r2SCAN molecular dynamics gives the recoil ejection of N from the surface of initially clean Cu(110) surface with N at a coverage of 5.6 × 10¹⁴ cm⁻² (PKA: outermost N with 4 N–Cu bonds to the surface, E_PKA = 5.747 eV, direction: outward normal, cell: 0.72 nm², temperature: 0 K, one trajectory) a sphere-integrated magnetic moment on the N after 6.21 fs of 0.00 μ_B, a sphere-integrated magnetic moment on the N after 13.36 fs of 0.72 μ_B, a sphere-integrated magnetic moment on the N after 21 fs of 1.15 μ_B, a sphere-integrated magnetic moment on the N after 34.05 fs of 1.64 μ_B, a sphere-integrated magnetic moment on the N after 50.71 fs of 1.78 μ_B and a sphere-integrated magnetic moment on the N after 73.17 fs of 1.86 μ_B.